Calculated properties

HSE06 on r2SCAN geometries gives cleavage on the (210) plane of SrO (Fm-3m) (with a stepped cut in a cell of 5.16 × 11.54 Å) (remark: not checked against measurements; may depend on the slab's thickness) a relaxed work of separation (both faces together, for the lowest structure found in r2SCAN) of 1.59 J/m².

DD-PBE0 on HSE06 geometries gives F at the O position complexed with Y at the Ge position in hexagonal germanium dioxide (charge -1, spin 1/2, about C1 symmetry, nucleus: Y with 3 O at 2.06 to 2.09 Å and 1 F at 2.16 Å, part of the defect, 3.11 Å from the atom with the most spin) (remark: this charge is never the stable one) a net spin on the atom (in its Voronoi cell) of 0.044 electrons.

rev-vdW-DF2 predicts that the reaction Ir(acac)(CO)2* → Ir(acac)(CO)* + CO* on Ir(111) precovered with 5.6 CO per nm² (1.61 nm² cell, acac: acetylacetonate) (remark: this method missed its lab check on clean surfaces' barriers) has an activation barrier from the adsorbed reactant of 0.60 eV, an energy of the transition state relative to the gas-phase reactant of -1.50 eV and an energy of the transition state less that on the clean surface, both relative to the gas of 1.07 eV.

PBEsol on r2SCAN+rVV10 geometries gives perovskite BaTiO3 with 1 Sc for Ti and 1 interstitial H in 8 formula units (lowest arrangement found, stress-free, space group P1, pseudocubic axes a ≤ b ≤ c) (remark: not checked against measurements) a mean Born effective charge of H along a of 0.37 e, a mean Born effective charge of H along b of 0.85 e and a mean Born effective charge of H along c of 0.42 e.

r2SCAN ΔSCF on r2SCAN+rVV10 geometries gives a surface Ru atom (bonded to 6 Al and 4 Ru, and to 2 C of the adsorbate; 0.2 Å above the adsorbate-free surface's top heavy atom) beside intact adsorbed CoCp2 on bare RuAl(110) (coverage 1.00 per nm²) (remark: its lab check passed, but had no case like this; partly dissociated, with a bond stretched by over 18%; may be in another magnetic state; at best metastable, as a reacted form is lower) a core-level Ru 3d5/2 binding-energy shift (relative to the substrate's own line) of 0.34 eV, an initial-state part of the Ru 3d5/2 shift (relative to the substrate's own line) of 0.33 eV and a final-state (screening) part of the Ru 3d5/2 shift (relative to the substrate's own line) of 0.01 eV.

PBEsol gives the band of the C-H stretch of CH3 bonded to N (the 2nd highest in wavenumber of 3 such; one mode per cell) at the reacting site after the step Ti(NMe2)4 → Ti(NMe2)3* + NMe2* on Ru(0001), with a quarter layer of O in hcp hollows (2×2) (1.0 nm² cell) (remark: not checked against measurements; the product may have lower forms) an infrared intensity (per cell, field normal to the surface) of 1.4 km/mol.

a mean-field microkinetic model on r2SCAN+rVV10//rev-vdW-DF2 (worse than guessing on published processes) gives thermal ALD of TiSi on Si-terminated TiSi(210) (axes b < c < a) from Ti(N(CH3)2)4, then SiCl4, then H2 (doses: 10 Pa for 2 s then 100 Pa for 10 s then 100 Pa for 10 s, with 5 s purges) (remark: this model missed its lab check; growth from the precursor alone may be false; the model has no sink for the precursor's carbon, so any that stays limits growth; saturation is unsure, as dense layers rebuild the surface; no growth of TiSi, with solid TiN favoured; that may be false, as this functional puts deposition too far uphill) a net Si growth per cycle (100 °C) of 0.00 atoms/nm², a net Ti growth per cycle (100 °C) of 0.00 atoms/nm², a net Si growth per cycle (200 °C) of 0.043 atoms/nm² and a net Ti growth per cycle (200 °C) of 0.085 atoms/nm².

r2SCAN+rVV10 gives a Pca2_1 Hf₀.₅Zr₀.₅O₂(111) ferroelectric capacitor with Pt(111) electrodes under short-circuit boundary conditions (film thickness 8 cation planes, chemically ordered alloy, face-centered cubic platinum strained in-plane to match the film, atomically sharp interfaces, single-domain state, P measured from cubic fluorite) (remark: not checked against measurements; an electrode reconstructed) an out-of-plane zero-field polarization of the structure in the film's middle (counted from cubic fluorite) of 31.8 μC/cm², an electric displacement field in the film's middle of 31.8 μC/cm² and an out-of-plane strain in the film's middle (relative to the bulk at the same in-plane lattice) of 0.0 %.

PBEsol on r2SCAN+rVV10 geometries predicts that a vacancy of O at the head-to-tail 90° domain wall on (011) in polar orthorhombic (Pca21) Hf0.5Zr0.5O2 (a twin that exchanges b and c, by the operation (a,c,b), cations ordered in planes that alternate along a, charge 0, defect at (0.25, 0.75, 0.75) of the non-polar parent's cell, 3-fold O site, one defect per 75 Å² of wall) (remark: not checked against measurements) has a size of its energy difference between the two domains of 0.001 eV.

r2SCAN+rVV10 gives a surface O atom (bonded to 2 Ti, and to Ta of the adsorbate; 0.1 Å above the adsorbate-free surface's top heavy atom) beside intact adsorbed TaCl5 on bare anatase TiO2(101) (coverage 0.86 per nm²) a shortest bond length O-Ti of 2.00 Å, a longest bond length O-Ti of 2.05 Å and a bond length O-Ta (to the adsorbate) of 1.99 Å.

PBEsol on r2SCAN+rVV10 geometries predicts that a free-standing (100) film of 7 cation layers cut from antipolar orthorhombic (Pbca) HfO2 (indexed on a 10.0 × 5.2 × 5.0 Å cell, bare) (remark: not checked against measurements) has a magnitude of the difference between its faces' vacuum levels of 0.19 eV.

rev-vdW-DF2//r2SCAN+rVV10 gives the reaction HCl(g) → HCl(surface, split or whole) on H-terminated Ge(111) (one H per top Ge atom) with 1.6 HCl per nm² adsorbed (1.25 nm^2 surface supercell) (remark: r2SCAN+rVV10 missed its lab check on metals; a rebuilt layer, which a real surface needn't reach) a mean reaction energy (from zero up to this coverage) of -0.14 eV and a mean reaction energy (from 0.8 per nm² up to this coverage) of -0.29 eV.

ωB97M-V/SMD//B3LYP-D4 with no outer waters gives the aqueous equilibrium [Zn(H2PO4)2(H2O)3] + H2PO4⁻ ⇌ [Zn(H2PO4)3(H2O)3]⁻ (ligand, in any protonation state: phosphate) (remark: this method missed its lab check; the method's mean absolute error on like measurements is 9.3 log units) a log10 of the binding constant at 25 °C of 3.6 and a standard Gibbs energy of reaction at 25 °C of -20.3 kJ/mol.

RPBE gives substitutional Sb on Si sites at the MoSi₂(110)/TiN(111) interface (tetragonal MoSi₂, N-terminated TiN) (interfacial solute density of one atom per 0.71 nm², 4:9 surface cells in coincidence at 0.1°, TiN side strained by 0.9% and 0.6%) (remark: not checked against measurements; an idealized interface, with no sites tried inside the TiN) a segregation energy from a substitutional site in bulk MoSi2 (negative if bound) (most stable site) of -1.69 eV.

LDA gives wurtzite Al0.75Sc0.25N with Zr on 6.25% of the cation sites and compensating vacancies on 2.08% of the cation sites ((0001) film at -2% biaxial strain, one quasi-random Al32Sc12Zr3N48 cell, lowest unconstrained path found for polarization reversal in 48 formula units) (remark: not checked against measurements) a switching barrier of 69.9 meV per formula unit.

r2SCAN+rVV10 predicts that initially clean Ag(100) after adsorption of 18.1 F atoms per nm² (1.33 nm^2 surface supercell) (remark: a rebuilt layer, which a real surface needn't reach) has a mean Bader charge before the modification (surface Ag bonded to 3 F of the added atoms) of 0.01 e, a mean Bader charge after the modification (surface Ag bonded to 3 F of the added atoms) of 0.36 e, a mean length of the intact back bonds to Ag before the modification (surface Ag bonded to 3 F of the added atoms) of 2.877 Å and a mean length of the intact back bonds to Ag after the modification (surface Ag bonded to 3 F of the added atoms) of 2.870 Å.

one-shot HSE06 on r2SCAN+rVV10 orbitals and geometries gives a freestanding rutile-type GeO₂ (P42/mnm) nanosheet with (110) faces and a thickness of 6 cation layers (2x1 cell, bare film, Si-doped at 1 Ge sites, cell area 36 Å², dopants in the central layers) (remark: not checked against measurements) a solution energy (taking up α-cristobalite and giving off rutile GeO2) of 0.840 eV per Si.

ωB97M-V//ωB97X-D3(BJ) predicts that the gas-phase abstraction Cu(P(CH3)3)Cp + CH3 → Cu(P(CH2)(CH3)2)Cp + CH4 has a Eckart tunneling factor at the highest transition state (100 °C) of 14, a Eckart tunneling factor at the highest transition state (200 °C) of 4.5, a Eckart tunneling factor at the highest transition state (300 °C) of 2.7 and a Eckart tunneling factor at the highest transition state (400 °C) of 2.

LAK on r2SCAN geometries predicts that an O atom (bonded to 4 In at 2.13 to 2.30 Å) in a-In-Ga-O (cation ratio In:Ga = 3:1) (melt-quench model no. 5, without defects) (remark: such values missed their lab check; a learned potential made the glass) has a quadrupole coupling C_Q of ¹⁷O of -2.23 MHz.

r2SCAN+rVV10 on r2SCAN geometries gives one extra Ni atom in amorphous SiC:H containing 42% H (in charge state +1, EF = (E_VBM + E_CBM)/2, averaged over the most favourable site per cell) (remark: not checked against measurements; the glass is a bond-switching model; the glass settled further in some cells) a solution energy (against bulk Ni) of 2.41 eV and a solution energy (against a free Ni atom) of -2.43 eV.

r²SCAN predicts that Mg on Si's site next to Si on C's site in 4H-SiC (P63mc) (on the quasi-cubic site of C and the quasi-cubic site of Si, net spin 2 μB at charge +2 and 1 μB at charge +1, in a metastable form at charge +1) (remark: one charge is never the lowest (negative U); it has rearranged away from the named sites) has a mass-weighted displacement ΔQ between the charge states (+2/+1) of 1.00 amu^½ Å and a largest displacement of an atom between the charge states (+2/+1) of 0.09 Å.

RPBE on r2SCAN geometries gives gold impurity atoms dissolved in hexagonal molybdenum monocarbide (P6̄m2) (chemical-potential range limited by precipitation of the pure elements or by vacancies forming spontaneously, without other compounds as competing phases) (remark: the same calculation in r2SCAN missed its lab check) an equilibrium activation energy of diffusion by Mo vacancies, from its most stable site (Mo-rich) of 8.06 eV and an equilibrium activation energy of diffusion by Mo vacancies, from its most stable site (C-rich) of 7.69 eV.

HSE06//r2SCAN+rVV10 gives the reaction 1/2 H2(g) → H(surface) on wurtzite-structure ZnO (101̄0) facet taken from the bare state to a surface loading of 8.9 H atoms per nm² (1.34 nm^2 surface supercell) (remark: not checked against measurements) a mean reaction energy (from 6.0 per nm² up to this coverage) of -0.26 eV.

PBEsol on r2SCAN+rVV10 geometries gives a shorted parallel-plate capacitor made of (0001)-oriented WZ Zn₀.₆₇Mg₀.₃₃O and (001)-oriented, aluminum-terminated RuAl electrodes (8 cation layers thick, ordered alloy with zigzag minority-cation chains, CsCl-type RuAl strained to match the film, abrupt interfaces, single domain) (remark: the same calculation in HSE06 missed its lab check; the electrode is strained by up to 5.9%; sensitive to the k-mesh; carriers spilled into the film in r2SCAN+rVV10, so barriers and fields reflect a pinned band edge, not the interface) an electron barrier (interface that the polarization points away from) of -0.39 eV, an electron barrier (interface that the polarization points toward) of -0.70 eV, a hole barrier (interface that the polarization points away from) of 2.02 eV and a hole barrier (interface that the polarization points toward) of 2.33 eV.

r²SCAN gives Ni at the In position in cubic indium phosphide (F4̄3m) (net charge: -1, number of unpaired electrons: 2) a distance from Ni to P (the 4 nearest P) of 2.31 Å and a stretching force constant between Ni and P (the 4 nearest P) of 4.2 eV/Å².

transition-state theory on r2SCAN+rVV10 predicts that the reaction Si-O + H2 → Si-H + H-O of one molecule with one Si-O bond in non-crystalline SiOₓ of composition x = 1.5 (Si₄₄O₆₆ cell) (at one Si–O bond (1.66 Å) chosen for its low-lying transition state, where the attacked Si has 2 O and 2 Si neighbors and the leaving O has 2 Si neighbors and a bond angle of 147°) (remark: not checked against measurements; the glass is a bond-switching model; may be several orders of magnitude too high; no tunnelling or back reaction) has a log10 of the rate constant in s⁻¹ (once the molecule is beside the bond, 25 °C) of -22.5 and a log10 of the rate per bond in s⁻¹ (in equilibrium with the gas at 1 bar, 25 °C) of -24.6.

ωB97M-V//r2SCAN+rVV10 predicts that the ligand transfer F* + HCOOH → HCOO* + HF, which hands HCOO to a top Sc atom (originally bonded to 5 F) on 5-coordinated surface site of ScF₃ (100) (1.62 nm^2 surface supercell) (remark: r2SCAN+rVV10 missed its lab check on barriers; a lower path may exist) has an activation barrier (from the adsorbed state) of 1.72 eV, a transition-state energy (relative to the separated reactants) of -0.10 eV and a reverse barrier (from the adsorbed products) of 1.38 eV.

r²SCAN predicts that wurtzite ZnS alloyed with Mg at 25% of the cation sites (no applied stress, one SQS realization with cell contents Zn₃₆Mg₁₂S₄₈) (remark: not checked against measurements) has a lattice constant a of 3.861 Å and a lattice constant c of 6.306 Å.

r²SCAN predicts that a Ga atom (bonded to 4 O; 3.45 Å from the defect) at an O vacancy holding one H (charge +1; as H on metal; the missing O was bonded to 2 In and 2 Ga; nearest metals Ga at 1.8 Å, Ga at 2.6 Å, In at 2.7 Å, Ga at 3.5 Å and Ga at 3.5 Å) in amorphous In-Ga oxide (In:Ga = 2:1) (remark: not checked against measurements; a learned potential made the glass; includes a lasting rearrangement of the glass; without the cell's charged background, about 0.2 eV higher per unit of positive charge; with the core hole its sign may differ) has an initial-state Ga 1s binding-energy shift (relative to its element's mean in the defect-free film) of -0.17 eV and an initial-state Ga 1s binding-energy shift (relative to the same atom without the defect) of -0.07 eV.

r2SCAN+rVV10//rev-vdW-DF2 gives the reaction Al(acac)(CH3)* → Al(CH3)* + acac* on Al/Cu-terminated η2-CuAl(001) (axes b < c < a) (acac: acetylacetonate) (remark: the same calculation in rev-vdW-DF2 missed its lab check) an activation barrier from the adsorbed reactant of 1.94 eV.

r²SCAN gives F at the O position complexed with F at the O position in bixbyite scandium oxide (most favourable atomic arrangement for each defect charge) (remark: not checked against measurements) a relaxation volume (charge -1, Fermi level at the valence band top) of 7.5 Å³ and a relaxation volume (charge -1, Fermi level at the conduction band bottom) of 6.1 Å³.

HISS gives a C vacancy with added 2 H near the interface of SiO2 on the polar faces of 4H-SiC (3.8 Å deep in 4H-SiC, interface 1, Si-face (0001) 4H-SiC/SiO₂) (remark: one site in one model; not checked against measurements) a binding energy (positive if bound) relative to 2 free H atoms (Fermi level at mid-gap of 4H-SiC) of 5.03 eV and a binding energy (positive if bound) relative to 2 free H atoms (Fermi level at the CBM of 4H-SiC) of 4.36 eV.